Simulation summary

When Na2TeBr4I2 (C2/m, #12) is calculated with HSE06, the calculated minimum direct band gap is 2.681 eV.

We ran r2SCAN on Nb3Ag2 (Fmmm) and found that its calculated E_g is 0.00 eV.